* rutile TiO2 supercell (16 formula units) containing 1 oxygen vacancy and 2 Dy substituting for Ti, lowest arrangement found, stress-free, space group P1, the ideal rutile cell's axes a ≤ b: DFT (LDA) (remark: the same calculation in r2SCAN+rVV10 missed its lab check; the rutile cell is partly reconstructed; the rutile cell can't hold a distortion that may lower it; the cell is polar, so this may be a frozen ferroelectric's response; undoped rutile TiO2 comes out much too soft) soft-mode frequency along b 45 cm-1, soft-mode share of the ionic permittivity along b 0.10